| Crystal | Symmetry | Functional | Static relative permittivity | experimental value |
|---|---|---|---|---|
| PbSbO2Cl | Cmcm | r2SCAN meta-GGA | 27.1 | - |
| orthorhombic AuNaS | Cmcm | r2SCAN+rVV10 | 14.2 | - |
| tetragonal CaS2C2N2 | P-421m | r2SCAN meta-GGA | 8.6 | - |
| orthorhombic SrLiP | Pnma | r2SCAN+rVV10 | 17.2 | - |
| cubic Cu3Ac3Sb4 | I-43d | r2SCAN meta-GGA | 26.1 | - |
| orthorhombic BeSrF4 | Pna21 | r2SCAN meta-GGA | 8.0 | - |
| monoclinic HfTl2Se3 | C2/m | r2SCAN+rVV10 | 29.4 | - |
| orthorhombic In2S3 | Fddd | r2SCAN+rVV10 | 22.0 | In2S3 (I41/amd): static permittivity = 13.5 |